First-principles data

Crystal  Symmetry  Case  Functional  Calculated band gap Eg [eV]
BaZn  P6₃/mmc  -  HISS  0.00
Y₅PtZn₄(110) surface  P4/mmm  5.0 Å slab  HSE  0.00
Ta₂CrS₅Se  Cm  freestanding sheet, 1L  rVV10  0.00
InGa2Al2P5  Cm  (010) surface, 7.8 Å film  HSE  2.05